Calculated properties

Formula  System  Method  Remark  Standard Gibbs energy difference (products − reactants) at 25 °C [kJ mol⁻¹]
aqueous conversion of [WO2(C3H3O4)2(H2O)] (distorted octahedral, singlet, ligand bound by 3 carboxyl O, protonated at carboxyl O ×2) to [WO2(C3H3O4)2] (octahedral, singlet, ligand bound by 4 carboxyl O, protonated at carboxyl O ×2)  balanced by liquid water; ligand, in any protonation state: malonate  LC-ωPBE-D3(BJ)/SMD//B3LYP-D4 with no outer waters  not checked against measurements  -15.7